r²SCAN+rVV10 gives rhombohedral HfY3Rb4S8 [R-3m, No. 166] a states at Fermi level with spin-orbit coupling of 0.30 per eV per atom and a cohesive energy with spin-orbit coupling of 4.97 eV/atom.
r²SCAN gives tetragonal Pt9Mg2Sc [P4/mmm, No. 123] a states at Fermi level with spin-orbit coupling of 0.80 per eV per atom and a cohesive energy with spin-orbit coupling of 5.24 eV/atom.
r²SCAN predicts that tetragonal Rh4WMg3 [P4/mmm, No. 123] has a states at Fermi level with spin-orbit coupling of 0.54 per eV per atom and a cohesive energy with spin-orbit coupling of 4.59 eV/atom.
r²SCAN gives tetragonal Rh4La2CaSb3 [P-4m2, No. 115] a states at Fermi level with spin-orbit coupling of 0.52 per eV per atom.
r²SCAN predicts that tetragonal PtRhNi2 [I4/mmm, No. 139] has a states at Fermi level with spin-orbit coupling of 1.19 per eV per atom and a cohesive energy with spin-orbit coupling of 4.94 eV/atom.
r²SCAN gives tetragonal MnCrTa4 [P4/mmm, No. 123] a states at Fermi level with spin-orbit coupling of 0.64 per eV per atom and a cohesive energy with spin-orbit coupling of 6.15 eV/atom.
r²SCAN gives rhombohedral Ir9Y2Ca [R-3m, No. 166] a states at Fermi level with spin-orbit coupling of 0.90 per eV per atom and a cohesive energy with spin-orbit coupling of 6.20 eV/atom.
r²SCAN predicts that monoclinic Au2Pd6Mn [C2/m, No. 12] has a states at Fermi level with spin-orbit coupling of 0.66 per eV per atom.
r²SCAN predicts that monoclinic Ga2Au3Ag2 [C2/m, No. 12] has a states at Fermi level with spin-orbit coupling of 0.27 per eV per atom.
r²SCAN+rVV10 gives Sn3Bi [P4/mmm] a states at Fermi level with spin-orbit coupling of 0.63 per eV per atom.
r²SCAN gives orthorhombic Ga4Pt2Sr [Pnma, No. 62] a states at Fermi level with spin-orbit coupling of 0.37 per eV per atom.
r²SCAN+rVV10 gives rhombohedral Y8Si3Te3Se [R-3m, No. 166] a states at Fermi level with spin-orbit coupling of 0.37 per eV per atom.